First-principles data

Experimentally, HgSe (F-43m) has a density of 8.25 g/cm³ (300 K). mercury(II) selenide (HgSe) in P3<sub>2</sub>21 was studied in DFT-PBE (remark: doubtful), where its crystallographic density D<sub>x</sub> equals 7.769 g cm⁻³ and its unit cell dimension a equals 4.556 angstrom.